Simulation summary

PET-OMat-S (machine-learned potential) run on MnPdS₂ (R3̄m) (remark: without LO-TO splitting) finished: ω_max(Γ) = 419 cm-1